First-principles data

Ba2Sr2MoRuO8 (space group C2), yttrium atom occupying a strontium lattice site (YSr) (site 1 of 2), on 1 of 6 sublattice sites by PBE => unit-cell parameter a 5.592 angstrom, b 13.19 angstrom, cell length c 5.612 angstrom, doped-site bond distance d<sub>avg</sub>, averaged over the 9 nearest neighbours 2.600 angstrom, lattice volume change on a per-atom basis -0.517 %